Simulation summary

Ba$_2$Pt$_3$AuBi$_4$ in P$\bar{4}$m2, No. 115
functional: r2SCAN+rVV10
absolute value of eQV_zz/h at the gold nucleus: 59.7 MHz
highest-frequency Au NQR line: 29.8 MHz